Compound	Symmetry	System	Functional	Remark	Result
W2CoPt2Ni	No. 99	-	MGGAC	-	density of states within about 0.2 eV of the Fermi energy 0.614 states/eV per atom; degree of spin polarisation around E_F -10.38 %; maximum atom-resolved spin moment 2.009 μB
FeCo8	No. 139	ε_[100] = +1%, uniaxial	PET-OMat-S (machine-learned potential)	-	ΔE vs. the undeformed cell 0.746 meV atom⁻¹; uniaxial stress (+ tensile, − compressive) 2.134 GPa
Sr3PtIn3Sn2	No. 189	-	mBEEF	-	density of states within about 0.2 eV of the Fermi energy 0.368 states/eV per atom
As2SO2	No. 5	-	LMBJ	-	orientationally averaged effective hole mass (harmonic average) 1.384 mₑ
AgCuZn4	No. 12	(100) plane strained biaxially by -4.5%, remaining dimensions unchanged	r2SCAN	-	density of states within about 0.2 eV of the Fermi energy 0.189 states/eV per atom; ΔE vs. the undeformed cell 49.35 meV atom⁻¹; mean biaxial stress (tension positive) -14.06 GPa
dicalcium diarsenate	No. 2	-	PBEsol	-	mean atomic volume 14.4 A^3/atom
KBiSeTe	No. 160	-	RPA@r²SCAN	-	enthalpy of formation -0.78 eV/atom
lead(II) oxalate	No. 15	biaxially strained by +0.8% in the (010) plane	rev-vdW-DF2	doubtful	orientationally averaged effective hole mass (harmonic average) 1.760 mₑ
C22H15Br2O6P	No. 1	-	PBEsol+D3(BJ)	doubtful	orientationally averaged effective hole mass (harmonic average) 4.103 mₑ
Ta2MoSi5C8	No. 160	-	r2SCAN	-	mean atomic volume 11.6 A^3/atom
Cd5Hg2Te7	No. 160	biaxially strained by +1.5% in the (0001) plane	Stillinger-Weber (force field)	-	mean atomic volume 34.5 A^3/atom
VF3Cl	No. 221	-	LDA	doubtful	mean atomic volume 11.6 A^3/atom
HfSnPtS6	No. 162	-	r²SCAN+rVV10	doubtful	electron effective mass 0.90 mₑ
InFeIr2	Fm-3m	-	PBEsol	-	mean atomic volume 14.9 A^3/atom
TiZr15	No. 221	-	PBEsol	-	softest optical mode frequency at q = 0 (negative if unstable) -80.48 cm^-1
Cu3SbTe4	No. 215	-	MACE-MPA-0 (machine-learned potential)	-	enthalpy of formation -0.09 eV/atom
CaIrAl4Si2	P4/mmm	-	PBEsol	-	mean atomic volume 17.9 A^3/atom
SrCaO2	No. 164	P-3m1 atomic arrangement with 38% mixed pairs	MACE-MPA-0 (machine-learned potential)	-	E_rel (reference: P-3m1 ordering, 25% unlike pairs) 0.236 meV atom⁻¹
MgZnHfO4	Imma	-	HSE06	doubtful: it includes the strain energy of another functional's geometry	enthalpy of formation -2.83 eV/atom
Rb2SnH5F	No. 107	ε_[100] = +2.25%, uniaxial	DD-r²SCANH	-	theoretical energy gap 4.50 eV
In2Ga2NSb3	No. 156	-	LAK	-	density of states within about 0.2 eV of the Fermi energy 0.227 states/eV per atom
C6H4BrNO	P21/c	at 6 GPa	HSE06+D3	-	theoretical lowest direct band-gap energy E_dir 3.790 eV; orientationally averaged effective hole mass (harmonic average) 2.685 mₑ
InGeSb	No. 186	-	MACE-MPA-0 (machine-learned potential)	without LO-TO splitting	highest Γ-point phonon frequency 152 cm^-1
Cu4Fe3Ni	No. 115	-	PBEsol+DMFT	-	theoretical energy gap 0.00 eV